Crystal & Case & Method & Remark & Peak cross-section of the O K-edge absorption (1st of 2 peaks) [Mb] & Peak cross-section of the O K-edge absorption (2nd of 2 peaks) [Mb] \\
\hline
amorphous InGaZnO4 (cooled at 270 K/ps) & O atom (neighbours Zn at 1.96 Å (which has 4 O), In at 2.10 Å (6 O), Zn at 2.14 Å (4 O), In at 2.20 Å (6 O)), defect-free, quenched sample 6, 1 eV broadening, energy scale calibrated to ZnO's measured peak & LAK with a full core hole on r2SCAN geometries & not checked against measurements; a learned potential made the glass & 0.99 & 0.98 \\